At the r2SCAN+rVV10 level, a neutral P atom on As's site in clean InAs(001)-(2×4)β2 (2.96 nm² cell) (remark: this method missed its lab check) shows a segregation energy from the seventh atomic layer to the top atomic layer (negative if favourable) of 0.19 eV, a segregation energy from the seventh atomic layer to the third atomic layer (a fourfold site) (negative if favourable) of -0.07 eV, a segregation energy from the seventh atomic layer to the third atomic layer (a threefold site next to one anion) (negative if favourable) of 0.20 eV and a segregation energy from the seventh atomic layer to the fifth atomic layer (negative if favourable) of -0.04 eV.